Li4CrMoO6 (space group C2) by r2SCAN+U -> separation of the two highest valence bands in the VBM spin channel 0.35 eV
RbCeNiF6 (space group P-31c) by r2SCAN+U -> separation of the two highest valence bands in the VBM spin channel 0.00 eV
monoclinic K2TlPdF6 (space group C2/m) by DFT-r2SCAN -> separation of the two highest valence bands in the VBM spin channel 0.99 eV
FrGdS2 (space group R-3m) by r2SCAN+rVV10 -> separation of the two highest valence bands in the VBM spin channel 0.00 eV
monoclinic YTiIrO6 (space group C2/c) by DFT-r2SCAN -> separation of the two highest valence bands in the VBM spin channel 0.25 eV
CsLi6IrO6 (space group R-3m) by DFT-r2SCAN -> separation of the two highest valence bands in the VBM spin channel 0.32 eV
CsNa2NpF6 (space group R3) by DFT-r2SCAN -> separation of the two highest valence bands in the VBM spin channel 0.12 eV
tetragonal MnHfSnO6 (space group P42nm) by r2SCAN+U -> separation of the two highest valence bands in the VBM spin channel 0.27 eV
monoclinic Na3Mn2SbO6 (space group C2/m) by r2SCAN+U -> separation of the two highest valence bands in the VBM spin channel 0.01 eV
monoclinic Cs2TcCl4F2 (space group C2/m) by r2SCAN+rVV10 -> separation of the two highest valence bands in the VBM spin channel 0.01 eV
Mn4Ta2O9 (space group Cc) by r2SCAN+U -> separation of the two highest valence bands in the VBM spin channel 0.06 eV
rhombohedral Li2HgMnCl6 (space group R3) by r2SCAN+U -> separation of the two highest valence bands in the VBM spin channel 0.08 eV